1. SiO2 [C2], +2% biaxial strain in the (001) plane: DFT (PBE) calculated band gap 5.47 eV; vs experiment: unstrained SiO2 (amorphous): band gap 8.9 eV (approximate)
2. ordered Ge₀.₅Si₀.₅C [P6̄m2, No. 187], +1% [0001] uniaxial strain: vdW-DF-cx mean electron mass 0.40 m_e